Computed values

With MACE-MPA-0+D3(BJ) (machine-learned potential), we obtain for Ba₃SiN₃ in R3̄, #148 a formation energy from the elements of -0.9 eV/atom.
Calculations on In₃Al₂Ga₂P₂As₅ in Cm, #8 with PBEsol yield a direction-averaged hole mass mh (harmonic mean) of 0.121 m₀.
Calculations on Pt₅PbP in P4/mmm, #123 (biaxial ε∥ = -1.2%, (110) plane) with r2SCAN+rVV10 yield a mean atomic volume of 16 Å³ per atom.
Calculations on ZrSn₂O₆ in P3̄1m, #162 with mBJ (remark: doubtful) yield a direction-averaged hole mass mh (harmonic mean) of 1.944 m₀.